Simulation summary

Ta5Nb4Ni28 (C2/m), (20-3) surface, no spin | r²SCAN | surface energy 2.7 J/m2